Calculations on the initial uptake of MoCl5 after the inhibitor (dimethylamino)trimethylsilane (100 Pa; a layer with a one-molecule gap in each cell wherever it stays) on bare Mo(110) versus 4H-SiC(0001), with one OH on each top Si atom (precursor at 10 Pa) with transition-state theory on r²SCAN+rVV10 (no better than guessing on published processes) (remark: this method missed its lab check on sticking probabilities; first steps on ideal surfaces, not a film's selectivity; this approach missed its lab check on selectivity; uptake on Mo(110) may be too high; uptake on hydroxylated SiC may be too high) yield a log10 of the uptake rate on Mo(110) over that on hydroxylated SiC (250 °C) of 8.4, a log10 of the uptake rate on Mo(110) over that on hydroxylated SiC (400 °C) of 7.9 and a log10 of the uptake rate on Mo(110) over that on hydroxylated SiC (550 °C) of 7.6.